First-principles data

When the neutral point defect V_{P} (next to 1 Al and 3 In) in In2AlP3 (C222) (24-atom simulation cell, with respect to the elemental phases) is calculated with DFT-PBEsol, the E_f is 2.71 eV.